the Bethe-Salpeter equation (on r2SCAN's bands, from G0W0's gap) gives ZrGe2O6 (P-31m) a calculated photon energy of the first bright exciton (counted from G0W0's gap) of 5.42 eV.
the Bethe-Salpeter equation (on r2SCAN's bands, from G0W0's gap) predicts that alpha-Si3N4 (P31c) has a calculated photon energy of the first bright exciton (counted from G0W0's gap) of 6.89 eV.
the Bethe-Salpeter equation (on r2SCAN's bands, from G0W0's gap) predicts that rock-salt SrTe (Fm-3m) has a calculated photon energy of the first bright exciton (counted from G0W0's gap) of 3.91 eV.
the Bethe-Salpeter equation (on r2SCAN's bands, from G0W0's gap) predicts that HfGe2O6 (C2/c) has a calculated photon energy of the first bright exciton (counted from G0W0's gap) of 6.53 eV.
the Bethe-Salpeter equation (on r2SCAN's bands, from G0W0's gap) predicts that cubic Sc2O3 has a calculated photon energy of the first bright exciton (counted from G0W0's gap) of 6.23 eV.
the Bethe-Salpeter equation (on r2SCAN's bands, from G0W0's gap) predicts that Hf3SiO8 (I-42m) (gap: G0W0) has a calculated photon energy of the first bright exciton (counted from G0W0's gap) of 6.64 eV.
the Bethe-Salpeter equation (on r2SCAN's bands, from G0W0's gap) gives Cs2PtI4 (P4/mmm) (gap: G0W0) a calculated photon energy of the first bright exciton (counted from G0W0's gap) of 3.14 eV.
the Bethe-Salpeter equation (on r2SCAN's bands, from G0W0's gap) gives TiO(SO4) (C2/c) a calculated photon energy of the first bright exciton (counted from G0W0's gap) of 3.65 eV.
the Bethe-Salpeter equation (on r2SCAN's bands, from G0W0's gap) predicts that HgAsO3 (P-31m) has a calculated photon energy of the first bright exciton (counted from G0W0's gap) of 3.42 eV.
the Bethe-Salpeter equation (on r2SCAN's bands, from G0W0's gap) gives Ba2NdAlO5 (P21) (remark: 4f levels left out) a calculated photon energy of the first bright exciton (counted from G0W0's gap) of 5.46 eV.
the Bethe-Salpeter equation (on r2SCAN's bands, from G0W0's gap) predicts that Na3Ti2Si2O8(PO4) (Cc) has a calculated photon energy of the first bright exciton (counted from G0W0's gap) of 4.85 eV.
the Bethe-Salpeter equation (on r2SCAN's bands, from G0W0's gap) gives Y2GeO5 (C2/c) a calculated photon energy of the first bright exciton (counted from G0W0's gap) of 6.15 eV.